First-principles data

Ag [Fm-3m], in shear on (110) along [001], other stresses relaxed
functional: DFT (PBEsol)
remark: the same calculation in r2SCAN missed its lab check; in r2SCAN an instability sets in before the peak
ideal shear strength (first maximum of the true stress): 8.37 GPa

TaN [P6̄2m, no. 189], ε-phase, shear system (112̄0)[0001], fully relaxed except for the applied shear stress
functional: r2SCAN meta-GGA
remark: this method missed its lab check
ideal shear strength (first maximum of the true stress): 26.4 GPa
theoretical shear strength normalised by the shear modulus: 0.129

CoSi [P2₁3, no. 198], B20 structure, shear on the (001) plane in the [100] direction, all other stress components relaxed to zero
functional: DFT (PBEsol)
remark: the same calculation in r2SCAN missed its lab check
ideal shear strength (first maximum of the true stress): 18.0 GPa

RuSi [Pm3̄m, no. 221], shear plane (110), shear direction [11̄0], remaining stresses zero
functional: DFT (PBEsol)
remark: the same calculation in r2SCAN missed its lab check; in r2SCAN an instability sets in before the peak
ideal shear strength (first maximum of the true stress): 20.4 GPa